| compound | symmetry | theory | remark | result |
|---|---|---|---|---|
| Rb2LiNp3S8 | P1, #1 | r2SCAN+rVV10 | - | mean atomic volume 30.2 Å³/atom |
| LaMgIrZn2 | Imm2, #44 | DFT-r2SCAN | - | reflectance at 450 nm 59 %; reflectance at 550 nm 53 %; reflectance at 633 nm 61 %; reflectance at 650 nm 62 % |
| Mn2AuN | P21/m, #11 | DFT-r2SCAN | - | elastic modulus c11 196 GPa; elastic modulus c12 90.0 GPa; elastic modulus c13 80.2 GPa; elastic modulus c22 219 GPa; elastic modulus c23 93.2 GPa; elastic modulus c33 213 GPa |
| Y2AgZn4Ga3 | P-4m2, #115 | DFT-r2SCAN | - | reflectance at 450 nm 50 %; reflectance at 550 nm 50 %; reflectance at 633 nm 51 %; reflectance at 650 nm 53 % |
| Eu3Au | Pnma, #62 | DFT-r2SCAN | - | ΔH_f -0.49 eV/atom |
| AcAg2HgF8 | P-1, #2 | DFT-HSE06 | - | theoretical bandgap 0.05 eV |
| Sc5Sb3N | P63/mcm, #193 | DFT-r2SCAN | - | saturation magnetic polarisation J_s 0.057 T; spin polarization at E_F 21 % |
| hexagonal La2O2S | P-3m1, #164 | r2SCAN shifted to the HSE06 gap | - | threshold energy for direct absorption of 1 per micrometer 4.63 eV; theoretical E_onset − E_g 0.52 eV; threshold energy for direct absorption of 10 per micrometer 4.87 eV; absorption coefficient at 589 nm from direct transitions 0.00 per μm; ideal PCE at 0.5 μm absorber thickness (direct transitions only) 0.0 % |
| CrSn(PO4)2 | P21/m, #11 | r2SCAN+U shifted to the HSE06 gap | - | theoretical E_onset − E_g 0.52 eV; threshold energy for direct absorption of 10 per micrometer 6.37 eV; absorption coefficient at 589 nm from direct transitions 0.42 per μm; ideal PCE at 0.5 μm absorber thickness (direct transitions only) 13.7 % |
| In6Ga5Sn | C2/m | DFT-r2SCAN | - | Bader volume averaged over In sites 24.3 Å^3; Bader volume averaged over Ga sites 21.4 Å^3; Bader volume averaged over Sn sites 29.0 Å^3 |
| Na3MoO4(IO3) | P-1, #2 | DFT-r2SCAN | - | average partial charge on sodium by Bader partitioning 0.89 e; average partial charge on molybdenum by Bader partitioning 2.70 e; average partial charge on iodine by Bader partitioning 2.66 e; average partial charge on oxygen by Bader partitioning -1.15 e |
| K2Pb2Ge2O7 | P-3 | DFT-r2SCAN | - | average partial charge on potassium by Bader partitioning 0.87 e; average partial charge on lead by Bader partitioning 1.25 e; average partial charge on germanium by Bader partitioning 2.46 e; average partial charge on oxygen by Bader partitioning -1.31 e |
| CaSc2AlO | P4/mmm, #123 | DFT-r2SCAN | - | Im ε_inter at ħω = 3 eV 11; Im ε_inter at ħω = 5 eV 4.0 |
| HfNb3Al2C2 | P3m1, #156 | DFT-r2SCAN | - | elastic modulus c11 327 GPa; elastic modulus c12 91.1 GPa; elastic modulus c13 110 GPa; elastic modulus c33 300 GPa; elastic modulus c44 138 GPa; elastic modulus c14 1.2 GPa |
| C8H18N3OP | P-1, #2 | r2SCAN+rVV10 | - | ∂E_g/∂p 297 meV/GPa; theoretical change in band gap per unit volumetric strain -3.36 eV; theoretical logarithmic volume derivative of the minimum direct bandgap -3.43 eV; bulk modulus −V(∂P/∂V) 11.3 GPa |
| Sr6RuIr2O12 | C2/m, #12 | DFT-r2SCAN | - | Sr 4d contribution to N(E_F) in states per eV per Sr atom 0.034; Ru 4d contribution to N(E_F) in states per eV per Ru atom 0.43; Ir 5d contribution to N(E_F) in states per eV per Ir atom 1.27; O 2p contribution to N(E_F) in states per eV per O atom 0.15 |
| Zr4Pt2O | I4/mmm, #139 | DFT-r2SCAN | - | electric field gradient V_zz at O 3.07 ×10²¹ V/m²; EFG asymmetry parameter η at the O site 0.00; magnitude of e²qQ/h at the O site 1.90 MHz; highest ν_NQR(O) 0.571 MHz |
| Rb5Te2Br2 | Cmce, #64 | r2SCAN+rVV10 | - | magnitude of m_s(Te) with SOC 0.33 μ_B; net spin moment μ_S from a spin-orbit calculation 0.97 μB per formula unit |
| Bi5Sb2O12 | C2/m, #12 | DFT-r2SCAN | - | CIELAB lightness L* 45; a* coordinate in CIELAB color space 2; CIELAB b* (+ yellow, − blue) -5; chroma (C*_ab) 5 |
| KErSnCl6 | P312 | r2SCAN+rVV10 shifted to the HSE06 gap | 4f levels left out | threshold energy for direct absorption of 1 per micrometer 4.80 eV; theoretical E_onset − E_g 0.07 eV; threshold energy for direct absorption of 10 per micrometer 4.89 eV; absorption coefficient at 589 nm from direct transitions 0.00 per μm; ideal PCE at 0.5 μm absorber thickness (direct transitions only) 0.0 % |
| Ti4CuZnN2 | P-6m2, #187 | DFT-r2SCAN | - | real part of the dielectric constant at a wavelength of 633 nm 2.0; imaginary part of the relative permittivity at 633 nm 17 |
| PrNpO2I2 | P4mm | r2SCAN+rVV10 | 4f levels left out | energy above the convex hull 28 meV/atom; mass density 7.26 g cm⁻³; net magnetisation without the 4f contribution 0.00 μB per formula unit |
| ErAgSe2 | P212121, #19 | DFT-r2SCAN | - | Pugh's ductility index (B/G) 2.35; longitudinal sound velocity 3.55 km s⁻¹; speed of sound (transverse waves) 1.85 km s⁻¹; Debye-averaged speed of sound 2.07 km s⁻¹; Debye temperature T_D 212 K; theoretical minimum κ_L 0.48 W/(m K) |
| Ti3CuGa2 | P4/mmm, #123 | DFT-r2SCAN | - | average partial charge on titanium by Bader partitioning 1.03 e; average partial charge on copper by Bader partitioning -1.13 e; average partial charge on gallium by Bader partitioning -0.98 e |
| YRh5InAs2 | P4/mmm | DFT-r2SCAN | - | bandwidth of hyperbolic dispersion 0.00 eV; average interband ε₂ between 800 and 2500 nm 42 |
| Nb5CrRu4 | P4/mmm, #123 | DFT-r2SCAN | - | saturation magnetic polarisation J_s 0.039 T; spin polarization at E_F -13 % |
| Cr21Fe2C6 | Fm-3m, #225 | DFT-r2SCAN | - | shortest Cr–C bond length 2.09 Å; distance between nearest chromium atoms 2.40 Å; shortest Cr–Fe bond length 2.41 Å |
| CuAuSe2S2 | P21/m | DFT-r2SCAN | - | bandgap (r2SCAN, SOC not included) 0.40 eV |
| C15H11BrF3NO2S | P21, #4 | r2SCAN + spin-orbit coupling | - | spin splitting of the valence band 3 meV; spin splitting of the conduction band 0.00 meV |
| Co2Rh7 | P-31m | DFT-r2SCAN | - | unscreened plasma frequency 4.36 eV; Fermi velocity v_F (rms) 3.06 ×10⁵ m/s; resistivity–mean free path product (ρλ) 9.32 ×10⁻¹⁶ Ω m²; minimum plasma energy ħω_p 3.08 eV; ω_p,max 4.88 eV; resistivity–mean free path product along the best axis 7.93 ×10⁻¹⁶ Ω m² |
| trirutile CuTa2O6 | - | DFT-r2SCAN | - | copper 3d occupation number per atom 9.2; E_F-referenced center of mass of the occupied Cu 3d partial DOS -2.79 eV; tantalum 5d occupation number per atom 2.3; E_F-referenced center of mass of the occupied Ta 5d partial DOS -5.33 eV; oxygen 2p occupation number per atom 4.9; E_F-referenced center of mass of the occupied O 2p partial DOS -4.05 eV |
| In3Se | R-3m, #166 | r2SCAN+rVV10 | - | In 5s contribution to N(E_F) in states per eV per In atom 0.12; In 5p contribution to N(E_F) in states per eV per In atom 0.27; Se 4p contribution to N(E_F) in states per eV per Se atom 0.17 |